Computed values

r2SCAN+rVV10 run on orthorhombic (Pca2_1) HfO2(001) ferroelectric capacitor with Mo(110) electrodes at zero bias, 8 cation planes thick, bcc Mo strained to fit the film, abrupt single-domain model, polarization counted from cubic fluorite, with 1/2 O added for each outermost cation at its top interface, polarized away from the top interface, at the interface that the polarization points away from (remark: not checked against measurements) finished: area-normalised count of contacts from film oxygen to electrode molybdenum = 29.3 per nm², min. contact length (film O to electrode Mo) = 2.05 angstrom, average O(film)–Mo(electrode) contact distance = 2.18 angstrom, area-normalised count of contacts from film hafnium to electrode molybdenum = 22.9 per nm², min. contact length (film Hf to electrode Mo) = 3.04 angstrom, average Hf(film)–Mo(electrode) contact distance = 3.52 angstrom
r2SCAN+rVV10 run on orthorhombic (Pca2_1) Hf0.5Zr0.5O2(001) ferroelectric capacitor with Mo(110) electrodes at zero bias, 8 cation planes thick, ordered alloy, bcc Mo strained to fit the film, abrupt single-domain model, polarization counted from cubic fluorite, with Mo in place of all the outermost cations and 1 O added for each outermost cation at its top interface, polarized toward the top interface, at the interface that the polarization points toward (remark: not checked against measurements; the film reconstructed here) finished: area-normalised count of contacts from film oxygen to electrode molybdenum = 27.8 per nm², min. contact length (film O to electrode Mo) = 1.98 angstrom, average O(film)–Mo(electrode) contact distance = 2.10 angstrom, areal density of Mo(film)–Mo(electrode) contacts = 20.2 per nm², nearest film molybdenum to electrode molybdenum distance = 2.65 angstrom, average Mo(film)–Mo(electrode) contact distance = 3.17 angstrom